DFT results

r²SCAN+rVV10 run on amorphous Hf92Nb8 oxide (remark: a learned potential made the glass; this method failed its lab check; its conductivities tend to be low) finished: Allen-Feldman thermal conductivity at room temperature = 0.873 W/m·K, 300 K thermal diffusivity = 0.342 mm²/s
r²SCAN+rVV10 run on amorphous Si13Se87 (remark: a learned potential made the glass; this method failed its lab check; its conductivities tend to be low) finished: Allen-Feldman thermal conductivity at room temperature = 0.125 W/m·K, 300 K thermal diffusivity = 0.100 mm²/s
r²SCAN+rVV10 run on non-crystalline 37Ta₂O₅-49.3TiO₂-13.7HfO₂ (mol%) (remark: a learned potential made the glass; this method failed its lab check; its conductivities tend to be low) finished: Allen-Feldman thermal conductivity at room temperature = 0.784 W/m·K, 300 K thermal diffusivity = 0.330 mm²/s
r²SCAN+rVV10 run on non-crystalline 66ZrO₂-34TiO₂ (mol%) (remark: a learned potential made the glass; this method failed its lab check; its conductivities tend to be low) finished: Allen-Feldman thermal conductivity at room temperature = 1.06 W/m·K, 300 K thermal diffusivity = 0.415 mm²/s
r²SCAN+rVV10 run on non-crystalline As₄₅Te₂₉Se₂₆ (remark: a learned potential made the glass; this method failed its lab check; its conductivities tend to be low) finished: Allen-Feldman thermal conductivity at room temperature = 0.134 W/m·K, 300 K thermal diffusivity = 0.103 mm²/s
r²SCAN+rVV10 run on non-crystalline 61.4HfO₂-13.6Nb₂O₅-25ZrO₂ (mol%) (remark: a learned potential made the glass; this method failed its lab check; its conductivities tend to be low) finished: Allen-Feldman thermal conductivity at room temperature = 0.875 W/m·K, 300 K thermal diffusivity = 0.353 mm²/s
r²SCAN+rVV10 run on non-crystalline 27Bi₂O₃-8.1Ta₂O₅-64.9TeO₂ (mol%) (remark: a learned potential made the glass; this method failed its lab check; its conductivities tend to be low) finished: Allen-Feldman thermal conductivity at room temperature = 0.503 W/m·K, 300 K thermal diffusivity = 0.243 mm²/s
r²SCAN+rVV10 run on non-crystalline 82.1Ta₂O₅-6.6La₂O₃-11.3HfO₂ (mol%) (remark: a learned potential made the glass; this method failed its lab check; its conductivities tend to be low) finished: Allen-Feldman thermal conductivity at room temperature = 0.675 W/m·K, 300 K thermal diffusivity = 0.302 mm²/s